Crystal & Symmetry & Case & Theory & Cell volume per atom [Å3/atom] \\
\hline
Sr2Cu3O5 & Cmmm & -2% biaxial strain in the (010) plane & HSE06 & 13 \\
Pt6Pd & R-3m, rhombohedral & - & PET-OMat-S (machine-learned potential) & 16 \\
Co2Cu3Au3 & P2/m & - & PBEsol & 14 \\
Pt6In & R-3 & - & PET-OMat-S (machine-learned potential) & 16 \\